Pt [Fm-3m], F migration by the interstitial mechanism, at the highest saddle for diffusion in three dimensions, F next to 4 Pt by r2SCAN (remark: run without spin, though r2SCAN would give the crystal moments) -> minimum F-Pt distance 2.00 Å, distance between the F atom and the closest Pt site of the perfect lattice 1.44 Å, jump length λ of the fluorine atom 1.97 Å